Computed values

MS-B86bl gives Sc-site Ba (8-fold site) in Sc5Si3 [P63/mcm] (substitution level 1/20) (remark: doubtful: it includes the strain energy of another functional's geometry) a substitution energy of 3.23 eV.
DFT-LDA gives Br-site I in Rb2SeBr4 [I4/mmm] (substitution level 1/16) (remark: doubtful: it includes the strain energy of another functional's geometry) a substitution energy of 0.42 eV.